Simulation summary

Calculations on KLi2As (R-3m) with r2SCAN0 yield a volume of 23.2 A^3/atom.

With DFT (r2SCAN), we obtain for MgZn₃S₄ (P4̄3m) (-3% biaxial strain in the (001) plane) a volume of 19.8 A^3/atom.

Calculations on titanium aluminide (Cm) with DFT-PBEsol yield a volume of 16.0 A^3/atom.

With SevenNet-0 (machine-learned potential), we obtain for InGa₂Al₂As₅ (I4̄m2) (+3% uniaxial strain along [110]) a volume of 25.0 A^3/atom.